Within PBEsol, tetragonal GaAl₄As₅ (I-4, No. 82) (remark: doubtful) is found to have a CBM effective mass of 0.32 m_e.
K2Sr2AsP (P-4m2) was studied in PBEsol+SOC, where its CBM effective mass equals 0.20 m_e.
Li2TlI3 (P-4m2) was studied in LDA, where its CBM effective mass equals 0.41 m_e.
rhombohedral ZnAl₄P₄S (R3m, No. 160) was studied in PBEsol, where its CBM effective mass equals 0.35 m_e.
Cs2TeN2 (R-3m) was studied in PBEsol, where its CBM effective mass equals 1.07 m_e.
monoclinic Na₂YBiTe₄ (P2/m, No. 10) was studied in r²SCAN (remark: doubtful), where its CBM effective mass equals 0.22 m_e.
orthorhombic K₂MgH₃F (Immm, No. 71) was studied in LMBJ, where its CBM effective mass equals 0.69 m_e.
trigonal BiSb₃Te₄I₄ (P3m1, No. 156) was studied in HSE06+D3(BJ), where its CBM effective mass equals 0.49 m_e.
tetragonal CsNaSe (P4₂/mmc, No. 131) was studied in mBEEF, where its CBM effective mass equals 0.34 m_e.
trigonal SrAg₂Te₂ (P-3m1, No. 164) was studied in PBEsol+SOC, where its CBM effective mass equals 0.08 m_e.
orthorhombic Lu₂InGaN₄ (Amm2, No. 38) was studied in r²SCAN, where its CBM effective mass equals 0.23 m_e.
Within LDA, rhombohedral BaGeF₆ (R-3, No. 148) is found to have a CBM effective mass of 0.63 m_e.
Within r²SCAN, rhombohedral SrZnO₂ (R-3m, No. 166) is found to have a CBM effective mass of 0.29 m_e.
trigonal SnGeCO₆ (P312, No. 149) was studied in r²SCAN, where its CBM effective mass equals 0.23 m_e.
Within r²SCAN, rhombohedral MgCdZn₂S₄ (R3m, No. 160) is found to have a CBM effective mass of 0.21 m_e.
Within r²SCAN, trigonal KLiCdSe₂ (P3m1, No. 156) is found to have a CBM effective mass of 0.19 m_e.